First-principles data

Within r2SCAN, La8Ge5Te [I-4, no. 82] is found to have a redness a* less yellowness b* of 2.9. Zr5Bi [R32, no. 155] was studied in r2SCAN, where its redness a* less yellowness b* equals -1.6. Within r2SCAN, CaAu6Bi2 [P3m1, no. 156] is found to have a redness a* less yellowness b* of -3.8. Hf2ZnN [Cmcm, no. 63] was studied in r2SCAN, where its redness a* less yellowness b* equals -3.4.